Formula & Symmetry & Theory & Calculated band gap [eV] & measured \\
\hline
MgAu3Zn4 & Immm & r²SCAN & 0.00 & - \\
monoclinic Ge$_{4}$SiS$_{6}$ & No. 9 & HSE & 2.18 & - \\
tetragonal Ni$_{9}$TaTi$_{2}$ & No. 123 & r²SCAN & 0.00 & - \\
triclinic C$_{7}$H$_{9}$CuNO$_{7}$P$_{2}$ & No. 2 & HSE & 3.58 & - \\
orthorhombic HfBeCs$_{2}$S$_{4}$ & No. 70 & HSE & 3.89 & - \\
triclinic HgB$_{4}$O$_{6}$F$_{2}$ & No. 2 & HSE & 4.95 & - \\
monoclinic Ce$_{2}$SiS$_{5}$ & No. 14 & HSE & 3.20 & band gap 2.34 eV (monoclinic) \\
orthorhombic RaSiO$_{3}$ & No. 19 & r²SCAN & 4.78 & - \\